Formula, Symmetry, Method, Lattice parameter along the a axis [angstrom], c [angstrom], D_calc [g/cm³], Average distance from each atom to its closest neighbor [angstrom], min. internuclear distance [angstrom], experiment
tetragonal palladium monosilicide, P4/nmm, DFT-PBE, 3.398, 5.041, 7.676, 2.474, 2.474, PdSi (Pnma): density 7.69 g/cm³